{"formula": "V₂ZrS₅Te", "sg": "P3m1, #156", "xc": "rVV10", "average volume per atom [Å^3/atom]": 20.9}
{"formula": "Mg₂V₄CN", "sg": "P3̄m1, #164", "xc": "optB86b-vdW", "average volume per atom [Å^3/atom]": 13.0}